First-principles data

We ran the RPA on the bulk modulus (on r2SCAN's orbitals) on Os₄Ru₅Sb₄Ti₇ [R3m, no. 160] and found that its bulk modulus K calculated within the RPA is 226 GPa. When AsGaO₆Zn₂ [P2₁/m, no. 11] is calculated with r2SCAN+rVV10, the E_f is -1.7 eV/atom. In the lab, ZrO2 (phase not stated) shows a band gap of 5.8 eV. When rutile-type zirconium(IV) oxide is calculated with r²SCAN, the theoretical band gap is 4.1 eV. When AsCd₃Cr₈InS₁₂Se₃ [Pm, no. 6] is calculated with r²SCAN, the E_f is -0.9 eV/atom. We ran r2SCAN+U on O₆SiV₃ [I4₁/amd, no. 141] and found that its max. AM spin splitting is 0.03 eV, its mean altermagnetic spin-splitting energy ⟨ΔE⟩ is 0.003 eV and its E(lowest non-altermagnetic order) − E(lowest altermagnetic order) is 3.4 meV per magnetic atom. When MoOS₃Sr₂ [Immm, no. 71] is calculated with r²SCAN, the E_f is -1.9 eV/atom. We ran r2SCAN+U on MgSn2VO6 [R3] and found that its E_f is -2.2 eV/atom. When the (331) surface of Mn2NbGa [Fm-3m] is calculated with r2SCAN+rVV10, the work function Φ is 3.9 eV.